formula	space group	system	theory	result
O2Pr2Te	I4/mmm	temperature: 300	r2SCAN+rVV10	c-axis lattice thermal conductivity at room temperature from the Boltzmann transport equation with r2SCAN 4.38 W/m-K
(0001) Ca2LaN2Na5 surface	P3m1	-	r2SCAN+rVV10	surface energy σ 0.4 J/m^2
CaNa3Nb4O12	Pm	-	r2SCAN+rVV10	average volume per atom 12 Å3/atom
AlCr8Ta3	P3m1	-	the bands' velocities (r2SCAN, with PBEsol's spin-orbit correction)	r2SCAN plasma energy including any spin-orbit correction 2.82 eV
BeN2Si	P-4m2	temperature: 300, grain: 20	r2SCAN meta-GGA	lattice thermal conductivity along the most conductive direction at room temperature (BTE, r2SCAN) 320.80 W/m-K; κ_L (avg., isotopically pure, 300 K, r2SCAN-BTE) 293.29 W/m-K; relative weight of four-phonon processes in the scattering of heat-conducting phonons at room temperature (r2SCAN Boltzmann transport) 2.1 %; r2SCAN BTE mean free path Λ_50 at 50% thermal conductivity accumulation at room temperature 157.6 nm; κ_L along a at room temperature (BTE, r2SCAN) 320.80 W/m-K; κ_ph(300 K) parallel to b from the Peierls–Boltzmann equation at the r²SCAN level 320.80 W/m-K
AgCsCuTe4V	Ama2	-	r2SCAN+rVV10	average volume per atom 32 Å3/atom
Au6Ni	R-3m	-	r2SCAN meta-GGA	largest atomic magnetic moment 0.56 μ_B; magnetisation μ_0M 0.05 T; Fermi-level spin polarization magnitude 20 %; min(E_non-FM) − E_FM 9 meV per magnetic atom
(3 1 0) C3Sc2 surface	I-43d	-	r2SCAN meta-GGA	surface energy σ 1.1 J/m^2
NO14SbW3	R-3m	-	r2SCAN+U	formation energy from the elements -1.7 eV atom⁻¹
InGa12AlN14	Pmm2	-	HSE06 hybrid DFT	calculated VBM–CBM gap 2.5 eV
(01-12) As5Te4 surface	P-3m1	-	r2SCAN+rVV10	work function 4.6 eV
O4SnZr	Pmmm	temperature: 300	r2SCAN meta-GGA	lattice thermal conductivity along the most conductive direction at room temperature (BTE, r2SCAN) 30.86 W/m-K; κ_L (avg., isotopically pure, 300 K, r2SCAN-BTE) 24.69 W/m-K; relative weight of four-phonon processes in the scattering of heat-conducting phonons at room temperature (r2SCAN Boltzmann transport) 5.0 %; r2SCAN BTE mean free path Λ_50 at 50% thermal conductivity accumulation at room temperature 48.2 nm; κ_L along a at room temperature (BTE, r2SCAN) 20.70 W/m-K; κ_ph(300 K) parallel to b from the Peierls–Boltzmann equation at the r²SCAN level 20.51 W/m-K
(10-17) NaSe2Zr surface	R-3m	-	r2SCAN meta-GGA	work function 2.8 eV
AgZn2GaSe4	I-4	-	r2SCAN meta-GGA	net magnetization 0.0 μB/atom
(1 1 -1) O9Zr4 surface	P1	-	r2SCAN meta-GGA	surface energy σ 0.8 J/m^2
monoclinic C5V6	C2/m	-	r2SCAN meta-GGA	modulus of rigidity (G) 185 GPa; Young's modulus E 444 GPa
Pt4SeS3	P2	-	r2SCAN meta-GGA	average volume per atom 18 Å3/atom
Ba2CuO6U	I4/m	-	r2SCAN+U	calculated lowest direct bandgap 1.64 eV
Ag2SiTe4Zn	I-4	-	r2SCAN meta-GGA	volumetric mass density 5.69 g/cm^3; signed distance to the hull of all other phases (positive above) -7 meV per atom; cohesive energy 2.85 eV atom⁻¹
orthorhombic PdSe2	-	-	HSE06 hybrid DFT	calculated lowest direct bandgap 1.26 eV
O8V3Zr	Pc	-	r2SCAN+U	net magnetization 0.2 μB/atom
Cd2Ga2KRb4Se8Tl	P2_1	-	r2SCAN meta-GGA	formation energy from the elements -1.1 eV atom⁻¹
Al4Ga	I4/m	-	r2SCAN meta-GGA	average volume per atom 16 Å3/atom
CuBe2BS4	I-42m	-	r2SCAN meta-GGA	ε_∞ 6.19; lowest optical phonon frequency at Γ 145 cm-1; maximum phonon frequency ω_max at Γ (with NAC) 690 cm-1; average polar-mode frequency ⟨ω⟩ 544 cm-1
C2TaU	R-3m	-	r2SCAN meta-GGA	volumetric mass density 14.21 g/cm^3; signed distance to the hull of all other phases (positive above) -78 meV per atom; cohesive energy 7.76 eV atom⁻¹; DOS at the Fermi level 0.70 per eV per atom
BiSb7Zn4	P2_1	-	r2SCAN+rVV10	net magnetization 0.0 μB/atom
Tl2In2(PO4)2(SO4)	P212121	-	HSE06 hybrid DFT	calculated VBM–CBM gap 5.7 eV
AgBaScTe3	Pnma	-	HSE06 hybrid DFT	calculated VBM–CBM gap 1.1 eV
B2CaO4	P6_3	-	r2SCAN meta-GGA	bulk modulus B_0 167 GPa
Bi2SbS3	P-3m1	temperature: 300, bands: hse06, doping: 20	Boltzmann transport with scattering in proportion to the density of states (r2SCAN's bands fitted to HSE06's, with spin-orbit coupling)	n-type Seebeck coefficient S (n = 10²⁰ cm⁻³, T = 300 K, scattering rate ∝ DOS) -99 μV/K; Seebeck coefficient at room temperature and a hole concentration of 10²⁰ cm⁻³ (scattering rate proportional to the DOS) -125 μV/K
BaGe2Se3Te2	I4_1/amd	-	r2SCAN+rVV10	average volume per atom 32 Å3/atom
Rb2BaGeTe4	P213	-	r2SCAN+rVV10	average volume per atom 40 Å3/atom